Crystal & Space group & Case & Functional & Activation energy for sodium vacancy hopping [eV] \\
\hline
ScNa3Br6 & P21/c, no. 14 & ion: Na, by: vacancy, directions: 1 & r2SCAN+rVV10 (on a learned potential's structures, which DFT didn't relax again where its forces were small, with any size correction from that potential's own relaxations) & 0.55 \\